hexagonal NaGeP (P63mc) by r2SCAN => crystallographic density D_x 3.26 g/cm^3, signed distance to the hull of all other phases (positive above) -23 meV per atom
monoclinic Rh2SiP (P21/m) by r2SCAN => crystallographic density D_x 7.93 g/cm^3, E_coh 5.54 eV atom⁻¹, electronic density of states at the Fermi level N(E_F) 0.15 per eV per atom